LaMnFeGe2 [I-4m2] was studied in DFT-r2SCAN, where its E_form of the lowest-energy stoichiometric antisite pair equals 0.07 eV.